First-principles data

Calculations on trifluoroacetylacetone (enol) adsorbed on α-quartz SiO2(0001) with 9.7 geminal silanols per nm² (adsorbed as the whole molecule, 0.70 per square nanometre) with r²SCAN+rVV10 yield a min. d(H···O), H-bond with surface O-H as the donor of 1.67 Å.